Simulation summary

According to a mean-field microkinetic model on r2SCAN+rVV10//rev-vdW-DF2 (worse than guessing on published processes), thermal ALD of Ru on Ru(0001) from Ru(hfac)2(CO)2, then O2, then CH3OH (doses: 10 Pa for 2 s then 100 Pa for 10 s then 100 Pa for 10 s, with 5 s purges, hfac: hexafluoroacetylacetonate) (remark: this model missed its lab check; the model has no sink for the precursor's carbon, so any that stays limits growth; the window has gaps) has a lower bound of the atomic layer deposition temperature window, scanned over 50–400 °C of 125 °C.
At the level of a mean-field microkinetic model on optB88-vdW//rev-vdW-DF2 (worse than guessing on published processes), thermal ALD of W on W(110) from WCl6, then Si2H6 (doses: 10 Pa for 2 s then 100 Pa for 10 s, with 5 s purges) (remark: this model missed its lab check; some by-products' volatility is assumed) shows a lower bound of the atomic layer deposition temperature window, scanned over 50–400 °C of 275 °C and an ALD window upper limit (scan range 50–400 °C) of 400 °C.
At the level of a mean-field microkinetic model on rev-vdW-DF2 (worse than guessing on published processes), thermal ALD of Rh on Rh(211) from Rh(cod)Cp, then O3 (doses: 10 Pa for 2 s then 100 Pa for 10 s, with 5 s purges, cod: 1,5-cyclooctadiene) (remark: this model missed its lab check; depends on steps whose barriers are unknown; every site acts as a step edge in the model; the precursor already loosens a ligand as it lands; the model has no sink for the precursor's carbon, so any that stays limits growth; crowding rests on a rough rule; saturation is unsure, as dense layers rebuild the surface; the precursor may go on decomposing, so the real window may end far lower; the film may be impure) shows a lower bound of the atomic layer deposition temperature window, scanned over 50–400 °C of 175 °C.
At the level of a mean-field microkinetic model on rev-vdW-DF2 (worse than guessing on published processes), thermal ALD of Ir on Ir(100) using sequential pulses of CpIr(C2H4)2, O<sub>3</sub> and H<sub>2</sub> (doses: 10 Pa for 2 s then 100 Pa for 10 s then 100 Pa for 10 s, with 5 s purges) (remark: this model missed its lab check; the model has no sink for the precursor's carbon, so any that stays limits growth; the precursor may go on decomposing, so the real window may end far lower; the film may be impure) shows a lower bound of the atomic layer deposition temperature window, scanned over 50–400 °C of 75 °C.
According to a mean-field microkinetic model on rev-vdW-DF2 (worse than guessing on published processes), NiCl<sub>2</sub>/SiH<sub>2</sub>Cl<sub>2</sub> thermal ALD of NiSi on Ni/Si-terminated NiSi(010), cell axes ordered b < a < c (doses: 10 Pa for 2 s then 100 Pa for 10 s, with 5 s purges) (remark: this model missed its lab check; growth may be false or begin too cold, as the functionals may put it too far downhill; growth from the precursor alone may be false; some by-products' volatility is assumed; saturation is unsure, as dense layers rebuild the surface; rests on which adsorbates are assumed to crowd each other; the precursor would condense; the film may be impure; a dose's limit may be the assumed depth at some temperatures; near this end, growth may be false, as a reactant would probably just condense) has a lower bound of the atomic layer deposition temperature window, scanned over 50–400 °C of 50 °C.
At the level of a mean-field microkinetic model on r2SCAN+rVV10//rev-vdW-DF2 (worse than guessing on published processes), three-reactant thermal ALD of molybdenum on the Mo(111) facet, with a Mo(C<sub>6</sub>H<sub>6</sub>)<sub>2</sub> dose, then an O<sub>2</sub> dose, then a H<sub>2</sub> dose (doses: 10 Pa for 2 s then 100 Pa for 10 s then 100 Pa for 10 s, with 5 s purges) (remark: this model missed its lab check; the model has no sink for the precursor's carbon, so any that stays limits growth; saturation is unsure, as dense layers rebuild the surface) shows a lower bound of the atomic layer deposition temperature window, scanned over 50–400 °C of 350 °C.